Calculated properties

Y3NiAlS7 (P63), double counting: fixed, bands: r2scan, kelvin: 600; r2SCAN+DMFT at 600 K with a fixed double counting, paramagnetic; paramagnet's gap by DMFT: 0.0 eV; paramagnet's largest lasting local moment along one axis by DMFT: 1.18 μB; largest instantaneous local moment along one axis by DMFT: 1.37 μB